Computed values

formula  space group  system  theory  ⁹¹Zr quadrupole coupling constant C_Q [MHz]  integrated spin magnetization in the atom's Voronoi volume [electrons]
monoclinic ZrO2  P21/c  Ge on Zr's site, charge +1, spin 1/2, about C1 symmetry, nucleus: Zr with 7 O at 2.02 to 2.29 Å, 2.14 Å from the atom with the most spin  r2SCAN on HSE06 geometries  -23.6  -0.014